## Pr₂Si (space group R-3m, #166)
r2SCAN meta-GGA results
remark: 4f moments left out
total magnetic moment per atom: 0.52 μ_B/atom

## K₂BiO₂Cl (space group P2/c, #13)
HSE06+D3 results
total magnetic moment per atom: 0.00 μ_B/atom

## Cs₂ThCl₆ (space group P-3m1, #164)
r2SCAN0 results
total magnetic moment per atom: 0.00 μ_B/atom

## La₂Mn₄Si₃H₂ (space group I4/mmm, #139)
r2SCAN meta-GGA results
total magnetic moment per atom: 0.00 μ_B/atom

## KWOF₅ (space group I4mm, #107)
r2SCAN+rVV10 results
total magnetic moment per atom: 0.00 μ_B/atom

## Li₃MnAs₂ (space group Ibam, #72)
DFT (PBE) results
total magnetic moment per atom: 0.00 μ_B/atom

## Tl₂GeTe₃ (space group P2₁/c, #14)
r2SCAN+rVV10 results
total magnetic moment per atom: 0.00 μ_B/atom

## KBC3N3 (space group P-31m)
r2SCAN meta-GGA results
total magnetic moment per atom: 0.00 μ_B/atom

## MnPdAs (space group P-62m, #189)
DFT (PBE) results
total magnetic moment per atom: 0.00 μ_B/atom

## MnSe (space group P4/nmm)
r2SCAN+rVV10 results
total magnetic moment per atom: 0.00 μ_B/atom

## Cs2Rh3Hg3Pb4 (space group P6/mmm)
r2SCAN meta-GGA results
total magnetic moment per atom: 0.00 μ_B/atom

## CaCu5-type LaCo₅ (space group P6/mmm, #191)
r2SCAN meta-GGA results
total magnetic moment per atom: 1.32 μ_B/atom
measured: saturation moment per atom 1.18 μB (CaCu5 type, 4.2 K)